Calculated properties

1. TaV2Ni6Zn3 in #65: DFT-r2SCAN bulk modulus 193 GPa
2. AgCuIn2Se4(100) surface in #121, 8.9 Å film: DFT-r2SCAN ionization energy 5.7 eV
3. HgZnSe2 in P3m1, neutral Se vacancy (site 6 of 8), 48-atom cell, from the pure elements: MACE-MPA-0 (machine-learned potential) formation energy 1.8 eV
4. MgPb7Se7S in #8: PET-OMAD-S (machine-learned potential) volume 27 Å³/atom